Within r²SCAN+rVV10, a Li (110)/Nb3S4 (10-10) junction, coincidence cell 2 is found to have a work of separation of 1.97 J/m², a shortest distance across of 2.38 Å and a contact potential of -1.71 eV.